Simulation summary

InGaZnO₄ (amorphous, low density, 5.53 g/cm³), In atom (bonded to 6 O; 2.72 Å from the defect) at interstitial H (charge +1; as a hydroxyl; nearest metals Ga at 2.4 Å, In at 2.7 Å, Ga at 2.8 Å, Zn at 2.9 Å and Ga at 2.9 Å)
functional: LAK on r²SCAN geometries
remark: such values missed their lab check, which had only other elements; a learned potential made the glass; the sign means little, as η is near 1
C_Q (e²qQ/h) of ¹¹⁵In: 134 MHz

In₂O₃ in the amorphous phase, In atom (bonded to 6 O; 3.81 Å from the defect) at an O vacancy holding one H (charge -1; as H on metal; the missing O was bonded to 3 In; nearest metals In at 2.1 Å, In at 2.4 Å, In at 2.5 Å, In at 3.2 Å and In at 3.6 Å)
functional: HSE06 on r²SCAN geometries
remark: such values missed their lab check, which had only other elements; a learned potential made the glass; it may ionize in a larger cell; metals trap two of the electrons, and in HSE06 such forms are almost never as stable as charge +1; includes a lasting rearrangement of the glass; the sign means little, as η is near 1
C_Q (e²qQ/h) of ¹¹⁵In: -68 MHz

a-In-Zn-O (cation ratio In:Zn = 1:3), In atom (bonded to 5 O at 2.10 to 2.26 Å), defect-free, quenched sample 1
functional: r²SCAN with semicore states
remark: such values missed their lab check, which had only other elements; a learned potential made the glass
C_Q (e²qQ/h) of ¹¹⁵In: 267 MHz

amorphous In-Ga-Zn oxide (In:Ga:Zn = 1:1:2), In atom (with a share of the trapped electrons; neighbours O at 2.12, 2.20, 2.26, 2.28 and 2.32 Å; nearest metal Ga at 2.93 Å; 3.22 Å from the defect) at interstitial H (charge -1; as a hydroxyl; nearest metals Zn at 2.3 Å, In at 2.5 Å, In at 2.8 Å, Zn at 2.8 Å and Ga at 3.1 Å)
functional: LAK on r²SCAN geometries
remark: such values missed their lab check, which had only other elements; a learned potential made the glass; it may ionize in a larger cell; metals trap two of the electrons, and in HSE06 such forms are almost never as stable as charge +1; includes a lasting rearrangement of the glass
C_Q (e²qQ/h) of ¹¹⁵In: 102 MHz
EFG asymmetry parameter η: 0.43

amorphous indium gallium zinc oxide with an atomic ratio of In:Ga:Zn = 2:2:1, In atom (bonded to 5 O at 2.06 to 2.23 Å), defect-free, quenched sample 3
functional: HSE06 on r²SCAN geometries
remark: such values missed their lab check, which had only other elements; a learned potential made the glass
C_Q (e²qQ/h) of ¹¹⁵In: 172 MHz

amorphous In-Ga oxide (In:Ga = 1:2), In atom (bonded to 5 O; 3.24 Å from the defect) at an O vacancy (charge +2; the missing O was bonded to 1 In and 2 Ga; nearest metals Ga at 1.7 Å, Ga at 1.9 Å, In at 2.2 Å, In at 3.2 Å and Ga at 3.5 Å)
functional: DFT-r2SCAN
remark: such values missed their lab check, which had only other elements; a learned potential made the glass
C_Q (e²qQ/h) of ¹¹⁵In: 286 MHz
EFG asymmetry parameter η: 0.71

amorphous In-Ga-Zn oxide (In:Ga:Zn = 4:2:3), In atom (bonded to 5 O at 2.07 to 2.20 Å), defect-free, quenched sample 6
functional: DFT-r2SCAN
remark: such values missed their lab check, which had only other elements; a learned potential made the glass
C_Q (e²qQ/h) of ¹¹⁵In: 244 MHz
EFG asymmetry parameter η: 0.17

amorphous indium gallium zinc oxide with an atomic ratio of In:Ga:Zn = 2:1:1, In atom (bonded to 5 O at 2.02 to 2.45 Å), defect-free, quenched sample 7
functional: r²SCAN with semicore states
remark: such values missed their lab check, which had only other elements; a learned potential made the glass
C_Q (e²qQ/h) of ¹¹⁵In: -254 MHz

a-In-Zn-O (cation ratio In:Zn = 1:2), In atom (bonded to 5 O and 1 H; to 5 O without the defect; 2.20 Å from the defect) at interstitial H (charge -1; as H on metal; nearest metals Zn at 1.5 Å, In at 2.2 Å, Zn at 2.5 Å, In at 2.6 Å and Zn at 2.8 Å)
functional: DFT-r2SCAN
remark: such values missed their lab check, which had only other elements; a learned potential made the glass; usually not the lowest form at this charge; includes a lasting rearrangement of the glass
C_Q (e²qQ/h) of ¹¹⁵In: 139 MHz
EFG asymmetry parameter η: 0.59

amorphous In-Ga oxide (In:Ga = 3:1), In atom (bonded to 5 O at 2.06 to 2.33 Å), defect-free, quenched sample 4
functional: DFT-r2SCAN
remark: such values missed their lab check, which had only other elements; a learned potential made the glass
C_Q (e²qQ/h) of ¹¹⁵In: 404 MHz
EFG asymmetry parameter η: 0.06

amorphous indium gallium zinc oxide with an atomic ratio of In:Ga:Zn = 5:1:6, In atom (bonded to 5 O at 2.06 to 2.22 Å), defect-free, quenched sample 1
functional: HSE06 on r²SCAN geometries
remark: such values missed their lab check, which had only other elements; a learned potential made the glass
C_Q (e²qQ/h) of ¹¹⁵In: -250 MHz

amorphous indium gallium zinc oxide with an atomic ratio of In:Ga:Zn = 4:1:1, In atom (bonded to 6 O; 3.78 Å from the defect) at interstitial H (charge +1; as a hydroxyl; nearest metals Zn at 2.5 Å, In at 2.6 Å, Ga at 2.6 Å, In at 2.7 Å and In at 3.0 Å)
functional: DFT-r2SCAN
remark: such values missed their lab check, which had only other elements; a learned potential made the glass
C_Q (e²qQ/h) of ¹¹⁵In: -259 MHz
EFG asymmetry parameter η: 0.33

amorphous indium gallium zinc oxide with an atomic ratio of In:Ga:Zn = 2:1:2, In atom (bonded to 5 O; 3.46 Å from the defect) at interstitial H (charge +1; as a hydroxyl; nearest metals Zn at 2.4 Å, Zn at 2.5 Å, In at 2.8 Å, Ga at 3.0 Å and In at 3.1 Å)
functional: HSE06 on r²SCAN geometries
remark: such values missed their lab check, which had only other elements; a learned potential made the glass
C_Q (e²qQ/h) of ¹¹⁵In: 168 MHz